Computed values

At the transition-state theory on optB88-vdW//r2SCAN+rVV10 level, the reaction Hf(NMe2)4 → C8H23HfN4* + H* (by C-H scission; Hf(NMe2)4 = tetrakis(dimethylamido)hafnium) at a full inhibitor layer of CF3COOH (bound by CF3COOH → C2OF3* + O* + ½ H2; 3.4 per nm²) on clean W(110) surface (surface cell area 1.48 nm², p = 10 Pa) (remark: not checked against measurements; a product has no bond to the surface, and might desorb; from a constrained structure, not a true saddle; with estimated vibrations) shows a base-10 logarithm of the reverse rate coefficient in s⁻¹ at 250 °C of 9.4. At the transition-state theory on optB88-vdW//r2SCAN+rVV10 level, the reaction O-H* + Hf(MeCp)2Me2 → O-Hf(MeCp)2Me* + CH4 (Hf(MeCp)2Me2 = dimethylbis(methylcyclopentadienyl)hafnium) on amorphous Al2O3 with 7.2 OH per 100 Å² of surface (surface cell area 2.22 nm², p = 10 Pa) (remark: r2SCAN+rVV10 missed its lab check on sticking probabilities; one patch of a glass that a learned potential made; the slab has a lower form) shows a base-10 logarithm of the reverse rate coefficient in s⁻¹ at 250 °C of -9.4 and a log10 of the reaction probability per surface collision at 250 °C of 0.0.